Calculated properties

formula	symmetry	system	method	γ_surf [J/m^2]
Ti₂Mn₄Al₃	P3̄m1, no. 164	(011̄1) surface plane	r2SCAN	1.84
RbCd₄Bi₃	P4/mmm, no. 123	(102) surface plane	r2SCAN	0.24
HfTi3N	Pm	(11-1) surface	r2SCAN	2.07
CoNbO₄	C2/m, no. 12	(601̄) surface plane, non-spin-polarized	r2SCAN+U	1.30
Co₄Ni₃	R3, no. 146	(0001) surface plane	r2SCAN+rVV10	2.60
ScHf2NbCo8	R3m	(11-20) surface	r2SCAN	2.51
HfTaRe₂	Fm3̄m, no. 225	(311) surface plane	r2SCAN	3.49
Ba₃Ag₃In	Cmcm, no. 63	(011) surface plane	r2SCAN	0.55